Simulation summary

formula & symmetry & functional & result \\
\hline
Au5In & Cmmm, no. 65 & DFT (r2SCAN) & modulus of rigidity (G) 17.4 GPa; E 50.0 GPa; Poisson ratio 0.44; density 16.8 g/cm³; bulk modulus (K) 137 GPa; universal anisotropy index A^U 0.87 \\
Ru2WGa & Fm-3m & DFT (r2SCAN) & calculated bandgap energy 0.00 eV \\
Cs3LiTi7O16 & P1 & DFT (r2SCAN) & m_e* along [110] 1.1 m₀; m_e* along [1−10] 5.4 m₀ \\
double perovskite strontium yttrium ruthenate & - & DFT (r2SCAN) & electron effective mass along the b axis 0.63 m₀; electron effective mass along a 0.77 m₀ \\
Nd(SO4)(OH) & P21/c & DFT (r2SCAN) & mean Bader charge on neodymium atoms 2.36 e; mean Bader charge on hydrogen atoms 0.59 e; mean Bader charge on sulfur atoms 4.11 e; mean Bader charge on oxygen atoms -1.41 e \\
Zn4Ga4Al & I4/mmm, no. 139 & DFT (r2SCAN) & ρλ product along the least favorable axis 7.22 ×10⁻¹⁶ Ω m² \\
LaYZn2Ge2 & P63/mmc, no. 194 & DFT (r2SCAN) & plasma frequency 2.30 eV; RMS Fermi velocity 5.11 ×10⁵ m/s; ρλ 48.8 ×10⁻¹⁶ Ω m²; smallest intraband plasma frequency 1.88 eV; highest plasma frequency ω_p in any direction 2.48 eV; figure of merit ρλ along the optimal transport axis 42.5 ×10⁻¹⁶ Ω m² \\
Pd4AuAl & C2/m & DFT (r2SCAN) & volume-specific absorption cross-section σ_abs/V of a small sphere in H₂O (400–700 nm) 20 μm²/μm³; volume-specific absorption cross-section σ_abs/V of a small sphere in H₂O (700–1350 nm) 4.8 μm²/μm³ \\